Simulation summary

crystal & method & remark & activation barrier from the separately adsorbed reactants [eV] \\
\hline
the reaction Ru(C2H5)Cp(CO)2* + O* → Ru(CH3CH)Cp(CO)2* + OH* on Ru(10-15) & r2SCAN+rVV10//rev-vdW-DF2 & the same calculation in rev-vdW-DF2 missed its lab check & 2.75 \\